DFT-PBE gives tetragonal ordered Zr0.5Hf0.5O2 (P-4m2) (+1% equibiaxial strain in (001)) a relative change in the (001) interplanar spacing of -0.387 %.
DFT-PBEsol gives tetragonal InNaO (P4/mmm) (-1% equibiaxial strain in (001)) a relative change in the (001) interplanar spacing of 0.191 %.
DFT-PBEsol gives Al2GaBAs4 (P-42m) (+1.2% biaxial strain in the (001) plane) a relative change in the (001) interplanar spacing of -1.043 %.
DFT-PBE gives Cu2Sb-type Mn2Sb (-2.4% equibiaxial strain in (001)) a relative change in the (001) interplanar spacing of 1.459 %.
DFT-PBEsol predicts that tetragonal Ba2TiRuO6 (P4/mmm) (-1.5% equibiaxial strain in (001)) has a relative change in the (001) interplanar spacing of 1.083 %.
DFT-PBE predicts that tetragonal GeHf5N8 (I-4) (-2.25% equibiaxial strain in (001)) has a relative change in the (001) interplanar spacing of 4.512 %.
DFT-r2SCAN gives tetragonal BaTiGe (P4/nmm) (-1.6% equibiaxial strain in (001)) a relative change in the (001) interplanar spacing of 1.196 %.
DFT-PBEsol gives tetragonal Y2GeMoS8 (I-4m2) (-2% equibiaxial strain in (001)) a relative change in the (001) interplanar spacing of 1.256 %.